First-principles data

According to HSE06, a (11-20) film of TiZnGa (about 8 Å thick, with Pb for the outermost Ga) has a calculated electronic band gap of 0.00 eV.
At the LDA level, a substitutional I impurity at the Te site (I_{Te}) (next to 1 Cd and 3 Mg) in Mg3Cd3S4Te2 (P3m1, no. 156) (1 of 8 replaced) (remark: doubtful) shows a total spin magnetic moment of the cell of 0.000 Bohr magnetons and a highest spin moment of any atom of 0.000 Bohr magnetons.
At the r²SCAN level, CuPtSb(001) surface (Cmce, no. 64) (9.7 Å thin film) shows an average nearest-neighbor distance of 2.588 Å, a vertical distance between the film's topmost and bottommost nuclei of 9.437 Å and a shortest interatomic distance d_min of 2.530 Å.
According to TASK, a substitutional Au impurity at the Si site (Au_{Si}) in MgSiO3 ilmenite (1 of 8 replaced) has a total spin magnetic moment of the cell of 0.997 Bohr magnetons and a highest spin moment of any atom of 0.390 Bohr magnetons.
According to PBEsol, MgYPd(001) surface (Pnma, no. 62) (12.8 Å thin film) has an electron work function of 3.15 eV.
According to SG4, LaPdP (P63/mmc, no. 194) (remark: doubtful: it includes the strain energy of another functional's geometry) has a formation energy of -1.33 eV/atom.
According to PBEsol, a neutral vacancy on the Sb sublattice (V_{Sb}) (site 1 of 7) in In6GaSb7 (P1, no. 1) (28-atom supercell, referenced to the pure elements) has an E_form of 2.36 eV.
At the PET-OMat-S (machine-learned potential) level, a substitutional Zn impurity at the Al site (Zn_{Al}) in YAg8Al4 (C2/m, no. 12) (1 of 8 replaced) shows a substitution energy E_sub of 0.17 eV.
According to r²SCAN+D3(BJ), a neutral vacancy on the Ag sublattice (V_{Ag}) in Rb2AgAuH6 (I4/mmm, no. 139) (40-atom supercell, referenced to the pure elements) has an E_form of 1.60 eV.
At the HSE06 level, Sr5N2S2(010) surface (C2/m, no. 12) (9.7 Å thin film) shows an IP of 3.38 eV.
According to PBEsol, neutral O at an interstitial site (O_{i}) in Y6As5Bi (C2/m, no. 12) (36-atom simulation cell) has a density of electronic states g(E) within roughly 0.4 eV on either side of the Fermi level of 0.150 states/eV per atom.
According to HSE12s, Ti3CN2(100) surface (P4/nmm, no. 129) (7.5 Å thin film) has a calculated electronic band gap of 0.00 eV.
At the r²SCAN level, Sr3CaAu6Ag2 (F222, no. 22) shows a density of electronic states g(E) within roughly 0.4 eV on either side of the Fermi level of 0.337 states/eV per atom.
According to r²SCAN, Hf2IrCo2 (P4/mbm, no. 127) has an atomic volume of 15.0 Å^3/atom.
According to mBEEF, a (010) thin film of NbPd2 (ca. 10 Å thick, outermost palladium exchanged for platinum) has a calculated electronic band gap of 0.00 eV.
According to PBEsol, a substitutional Sn impurity at the Hf site (Sn_{Hf}) in Hf2TiCN2 (P-3m1, no. 164) (1 of 8 replaced) has a density of electronic states g(E) within roughly 0.4 eV on either side of the Fermi level of 0.333 states/eV per atom.
At the PET-MAD-S 1.6 (machine-learned potential) level, KRb3Na2Ir2Br12 (Cm, no. 8) shows a formation energy of -1.45 eV/atom.
At the PBEsol level, the neutral Cd self-interstitial (Cd_{i}) in RbKCd2As2 (P4mm, no. 99) (24-atom supercell, referenced to the pure elements) shows an E_form of 2.26 eV.
According to r²SCAN, a substitutional Ca impurity at the La site (Ca_{La}) in La3TiBi5 (P63/mcm, no. 193) (1 of 12 replaced) has a density of electronic states g(E) within roughly 0.4 eV on either side of the Fermi level of 0.345 states/eV per atom.
At the r²SCAN level, Pd2CuIn(100) surface (I4/mmm, no. 139) (10.1 Å thin film) (remark: doubtful) shows an electron work function of 4.48 eV.
At the PET-OMat-S (machine-learned potential) level, Cu4Zn2SnGeSeS3Te4 (Cm, no. 8) shows an atomic volume of 24.5 Å^3/atom.
According to PBEsol+D3(BJ), BaGa (I4/mmm, no. 139) (remark: doubtful: the cells may differ in a second way, such as a distortion that only some of them made, so their differences needn't come from the stated change) has a density of electronic states g(E) within roughly 0.4 eV on either side of the Fermi level of 0.733 states/eV per atom.
At the LDA level, CuGePSe(11-20) surface (R3m, no. 160) (5.8 Å thin film) (remark: doubtful: it includes the strain energy of another functional's geometry) shows a surface formation energy of 0.73 J/m2.
At the PBEsol level, a substitutional Ag impurity at the Si site (Ag_{Si}) in C54 TiSi2 (1 of 24 replaced) shows a substitution energy E_sub of 2.42 eV.
According to mBEEF, a (111) film of Fr2PtI6 (about 13 Å thick (on the ordered crystal's own axes), with Cs for the outermost Fr) has a conduction band minimum below the vacuum level of 4.73 eV.
At the HSE06 level, the (010) surface of Ti2Ta2Zn (Fmmm) (8.7 Å film) (remark: doubtful: it includes the strain energy of another functional's geometry) shows a surface formation energy of 2.07 J/m2.
According to HSE06, a neutral Ti vacancy in Ti2ZnAl (P4/mmm) (32-atom cell) has a density of electronic states g(E) within roughly 0.4 eV on either side of the Fermi level of 0.633 states/eV per atom.
At the LDA level, a (10-10) thin film of Nb6CN2 (thickness: approx. 9 Å, indexing: ordered cell, substitution: Ta for outermost Nb) shows a calculated electronic band gap of 0.00 eV.
According to PET-MAD-S 1.6 (machine-learned potential), Sc2Ru3Al (Cmmm, no. 65) has a bulk modulus B of 153 GPa.
At the LDA level, Rb2PoCl6(101) surface (I4/m, no. 87) (17.9 Å thin film) (remark: doubtful: it includes the strain energy of another functional's geometry) shows a surface formation energy of 0.09 J/m2.
At the r²SCAN level, ScCo4Al8 (I4/mmm) shows a density of electronic states g(E) within roughly 0.4 eV on either side of the Fermi level of 0.645 states/eV per atom.
At the HSE12s level, TiNb3C2P2 (P3m1, no. 156) shows a calculated electronic band gap of 0.00 eV.